{"formula": "Y4Cu2ZnGa", "sg": "R-3m", "xc": "HSE06 hybrid DFT", "theoretical band gap [eV]": 0.00}